Calculated properties

Compound & Functional & q_Hirshfeld(Mo) in the product [e] & q_Hirshfeld(Si) in the product [e] \\
\hline
gas-phase addition MoO2Cl2 + SiCl(CH3)3 → MoO(Si(CH3)3(O))Cl3 & ωB97X-D3(BJ) & 0.88 & 0.44 \\